First-principles data

DFT-PBEsol predicts that BaSr3Mg2As4 (space group Cm) (on the lattice of BaSr3Mg2P4) has a calculated bandgap of 0.97 eV.